First-principles data

Task: estimate the PBEsol+D3(BJ) result for Ga$_3$Zn$_3$Sb$_2$AsS$_3$ [Cm, No. 8] (remark: doubtful: it includes the strain energy of another functional's geometry).
Answer: energy of mixing from ZnGaAsS and ZnGaSbS in the R3m structure 1.874 meV/atom